Task: estimate the r²SCAN result for an O atom (bonded to 2 In and 1 Ga; to 3 In and 1 Ga without the defect; 3.72 Å from the defect) at interstitial H (charge +1; as a hydroxyl; nearest metals In at 2.5 Å, In at 2.7 Å, In at 2.7 Å, In at 2.9 Å and In at 3.2 Å) in a-InGaO (In:Ga = 3:1) (remark: such values missed their lab check; a learned potential made the glass).
Answer: quadrupole coupling C_Q of ¹⁷O 5.88 MHz and field-gradient asymmetry η 0.35

Q: What does r²SCAN give for an O atom (of a hydroxyl; neighbours Zn at 1.91 Å (which has 4 O), In at 2.26 Å (4 O); H at 0.977 Å; 0.98 Å from the defect) at interstitial H (charge -1; as a hydroxyl; nearest metals Zn at 2.3 Å, Ga at 2.3 Å, In at 2.6 Å, In at 2.8 Å and In at 2.8 Å) in InGaZnO4 in a low-density amorphous state at 4.75 g/cm³ (remark: such values missed their lab check; a learned potential made the glass; it may ionize in a larger cell; metals trap two of the electrons, and in HSE06 such forms are almost never as stable as charge +1; includes a lasting rearrangement of the glass)?
A: The quadrupole coupling C_Q of ¹⁷O is -5.27 MHz and the field-gradient asymmetry η is 0.84.

Q: What does LAK on r2SCAN geometries give for an O atom (bonded to 1 In and 3 Zn; 3.91 Å from the defect) at an O vacancy (charge +2; the missing O was bonded to 2 In and 2 Zn; nearest metals In at 1.6 Å, Zn at 2.8 Å, In at 2.8 Å, Zn at 3.2 Å and Zn at 3.2 Å) in amorphous In-Zn oxide (In:Zn = 1:3) (remark: such values missed their lab check; a learned potential made the glass; includes a lasting rearrangement of the glass)?
A: The quadrupole coupling C_Q of ¹⁷O is -1.55 MHz.

Task: estimate the r²SCAN result for an O atom (bonded to 3 Ga; to 2 Ga without the defect; 3.06 Å from the defect) at an O vacancy holding one H (charge -1; as H on metal; the missing O was bonded to 3 Ga; nearest metals Ga at 1.5 Å, Ga at 1.7 Å, Ga at 2.1 Å, Ga at 3.2 Å and Ga at 3.4 Å) in a-GaZnO (Ga:Zn = 5:1) (remark: such values missed their lab check; a learned potential made the glass; metals trap two of the electrons, and in HSE06 such forms are almost never as stable as charge +1).
Answer: quadrupole coupling C_Q of ¹⁷O 5.71 MHz and field-gradient asymmetry η 0.29